First-principles data

| Compound | Symmetry | Functional | Formation energy from the elements [eV/atom] |
|---|---|---|---|
| Zn3CdSeTe3 | Amm2, #38 | PBEsol | -0.44 |
| BiAlBa2O6 | Fm-3m, #225 | rSCAN | -2.50 |
| beta-copper(I) aluminate | - | SevenNet-0 (machine-learned potential) | -1.89 |
| Li2InAlSe4 | I-4 | HSE06 | -1.13 |